We ran DFT-PBEsol on the Ga₂Pt₄Ca(201) surface (space group P4₂/mnm, No. 136) and found that its work function is 4.43 eV.